| Formula | Space group | Method | Remark | Result | experiment |
|---|---|---|---|---|---|
| MgYb2S4 thiospinel | - | r2SCAN+rVV10 | the magnetic order is undecided | largest site-resolved magnetic moment 0.76 μ_B; magnetization 0.00 T | - |
| monoclinic MoZrO4 | P2/c | r2SCAN+rVV10 | - | largest site-resolved magnetic moment 1.06 μ_B; magnetization 0.33 T; lowest energy among non-FM spin configurations, referenced to FM 2 meV per magnetic atom | - |
| monoclinic trititanium pentoxide | C2/m | r²SCAN | - | largest site-resolved magnetic moment 0.23 μ_B; magnetization 0.00 T; absolute spin polarisation at the Fermi level 0.00 %; lowest energy among non-FM spin configurations, referenced to FM -4.3 meV per magnetic atom | - |
| Y11RuF36 | P1 | r²SCAN | - | largest site-resolved magnetic moment 3.47 μ_B; magnetization 0.00 T; lowest energy among non-FM spin configurations, referenced to FM -1 meV per magnetic atom | - |
| orthorhombic CoCu2O3 | Pmmn | r2SCAN+U | - | largest site-resolved magnetic moment 2.56 μ_B; magnetization 0.00 T; lowest energy among non-FM spin configurations, referenced to FM -78 meV per magnetic atom | - |
| orthorhombic Ni5Mn | Cmmm | revTPSS | - | largest site-resolved magnetic moment 3.14 μ_B; magnetization 1.15 T; absolute spin polarisation at the Fermi level 31 %; lowest energy among non-FM spin configurations, referenced to FM 31 meV per magnetic atom | - |
| tetragonal IrK4O5 | I4 | r²SCAN | - | largest site-resolved magnetic moment 1.02 μ_B; magnetization 0.00 T; lowest energy among non-FM spin configurations, referenced to FM -9 meV per magnetic atom | - |
| O3-TiNaO2 | R-3m | r²SCAN | the magnetic order is undecided | largest site-resolved magnetic moment 0.67 μ_B; magnetization 0.00 T; absolute spin polarisation at the Fermi level 0.00 %; lowest energy among non-FM spin configurations, referenced to FM -2 meV per magnetic atom | - |
| orthorhombic Sn2Al2La3 | Immm | r²SCAN | - | largest site-resolved magnetic moment 0.20 μ_B; magnetization 0.00 T; absolute spin polarisation at the Fermi level 0.00 %; lowest energy among non-FM spin configurations, referenced to FM -7 meV per magnetic atom | - |
| rhombohedral Co12NdB6 | R-3m | r²SCAN | 4f moments left out | largest site-resolved magnetic moment 1.35 μ_B; magnetization 0.60 T; absolute spin polarisation at the Fermi level 28 %; lowest energy among non-FM spin configurations, referenced to FM 8 meV per magnetic atom | saturation moment per atom = 0.432 μB (4 K, at 2 T) |
| V5As3 | Pnma | r2SCAN+rVV10 | - | largest site-resolved magnetic moment 1.80 μ_B; magnetization 0.19 T; absolute spin polarisation at the Fermi level 72 % | - |
| monoclinic Mn3BaO6 | C2/m | r²SCAN | the magnetic order is undecided | largest site-resolved magnetic moment 3.17 μ_B; magnetization 0.39 T; absolute spin polarisation at the Fermi level 34 %; lowest energy among non-FM spin configurations, referenced to FM -21 meV per magnetic atom | - |